An O atom (bonded to 1 In, 1 Ga and 1 Zn; 1.98 Å from the defect) at interstitial H (charge +1; as a hydroxyl; nearest metals In at 2.6 Å, In at 2.6 Å, In at 3.0 Å, Ga at 3.0 Å and Zn at 3.3 Å) in InGaZnO4 in a low-density amorphous state at 4.75 g/cm³ was studied in r²SCAN (remark: not checked against measurements; a learned potential made the glass; without the cell's charged background, about 0.2 eV higher per unit of positive charge; with the core hole its sign may differ), where its initial-state O 1s binding-energy shift (relative to its element's mean in the defect-free film) equals -0.15 eV and its initial-state O 1s binding-energy shift (relative to the same atom without the defect) equals 0.40 eV. Cl on N's site in θ-TaN (P-6m2) was studied in PBEsol (remark: not checked against measurements), where its relaxation volume equals 8.2 Å³, its slope of the formation energy with tensile biaxial strain in the (001) plane equals -285 meV/% and its slope of the formation energy with tensile strain under uniaxial stress along [100] equals -101 meV/%. Within HSE06 (relaxed in HSE06), absorbed moisture (a single H2O, molecular or as two -OH groups) in amorphous indium-gallium-zinc oxide with a metal atom ratio of 1:1:4 (at a site beside a void where it rests at charge 0 as two hydroxyls, with O bonded to Ga at 1.88 Å, Zn at 2.04 Å, Zn at 2.30 Å, and O bonded to Zn at 1.93 Å, Zn at 1.99 Å, Fermi level at the conduction band minimum, against water vapour) (remark: a learned potential made the glass; not checked against measurements, and a related check on crystals missed; without dispersion; one site in one model) is found to have a formation energy (charge 0) of -0.82 eV. erbium-doped ZrO2 in the polar Pca2_1 phase, Er on 12.5% of cation sites with compensating V_O on 3.12% of O sites (mechanically free, single Zr28Er4O62 SQS, monodomain, long axis as 1, polarization as 3, sign of P taken from the fluorite reference) was studied in HSE06 (remark: not checked against measurements; a more distorted form of the stress-free polar phase is lower), where its piezoelectric constant e33 equals -0.77 C/m², its piezoelectric constant e31 equals -0.79 C/m², its piezoelectric constant e32 equals -1.14 C/m², its piezoelectric constant e15 equals -0.05 C/m² and its piezoelectric constant e24 equals 0.68 C/m². Within harmonic transition-state theory on rev-vdW-DF2, the reaction RhCl(PF3)2* + Si* → Rh(PF3)2* + SiCl* on the Rh(211) surface (remark: this method missed its lab check on barriers; the barrier may be far too high, as the path may not begin at the reactant's lowest pose; only an estimate, as no saddle converged; further bonds break past the saddle) is found to have a log10 of the backward rate constant in s⁻¹ (300 °C, per site at unit coverages) of 0.5. the reaction CCHCHCCHC* → CCHCHC* + CHC* on Ru(0001) was studied in harmonic transition-state theory on r2SCAN+rVV10//rev-vdW-DF2 (remark: the same calculation in rev-vdW-DF2 missed its lab check on barriers), where its log10 of the forward rate constant in s⁻¹ (200 °C) equals 2.2, its log10 of the forward rate constant in s⁻¹ (300 °C) equals 4.2, its log10 of the forward rate constant in s⁻¹ (400 °C) equals 5.6 and its log10 of the backward rate constant in s⁻¹ (300 °C, per site at unit coverages) equals 2.2. An ordered monolayer of the phosphonic acid C12H11O3P (R-PO(OH)2 → RPO3H* + H*, R = biphenyl-4-yl, H* on a surface anion) on bare α-Al2O3(0001) (2.56 molecules per nm², 1 per cell) was studied in optB88-vdW on rev-vdW-DF2 geometries (remark: not checked against measurements; protons moved, so the layer isn't quite the equation's product; includes a rearrangement of the surface), where its reaction energy per molecule (from the uncoated surface and the gas, negative if favourable) equals -5.05 eV. Within PBEsol ΔSCF on r2SCAN+rVV10 geometries, a C atom (bonded to 3 H and Si; one of 3 alike) of intact adsorbed SiMe3(NMe2) on bare Mo(110) (coverage 0.89 per nm²) (remark: its lab check passed, but had no case like this; at best metastable, as a reacted form is lower) is found to have a core-level C 1s binding energy (from the Fermi level, calibrated to one measured line) of 284.35 eV. Within LC-ωPBE-D3(BJ)/SMD//B3LYP-D4 with no outer waters, the aqueous conversion of [VO2(C2H4NO2)(H2O)] (distorted trigonal bipyramidal, singlet, ligand bound by 1 amine N and 1 carboxyl O) to [VO2(C2H5NO2)(OH)] (tetrahedral, singlet, ligand bound by 1 carboxyl O, protonated at amine N) (balanced by liquid water; ligand, in any protonation state: glycinate) (remark: not checked against measurements) is found to have a standard Gibbs energy change at 25 °C of -0.9 kJ/mol. gaseous Fe(CO)2(NO)⁻ (singlet, anion of: dicarbonyl(nitrosyl)iron) was studied in r2SCAN-D4//ωB97X-D3(BJ) (remark: the triplet is spin-contaminated, so the true gap may differ much; a ground state's spin is unsure), where its electronic energy of the triplet relative to the singlet equals -0.06 eV. Within PBEsol, rutile TiO2 with 2 Y for Ti and 1 O vacancy in 8 formula units (lowest arrangement found, (110) film clamped to the lattice of SnO2, space group Imm2, the ideal rutile cell's axes a ≤ b, single domain at 0 K and fixed strain) (remark: the same calculation in r2SCAN+rVV10 missed its lab check; for one orientation of the dopants; undoped rutile TiO2 comes out much too soft) is found to have a lowest principal static permittivity of 14.3, a middle principal static permittivity of 65.4 and a highest principal static permittivity of 78.0. Within r2SCAN+rVV10//rev-vdW-DF2, the reaction SiCl* → Cl* + Si* on Si-terminated HfSi(210) (axes b < c < a) (remark: not checked against measurements) is found to have a reaction energy (each species adsorbed separately) of -0.58 eV.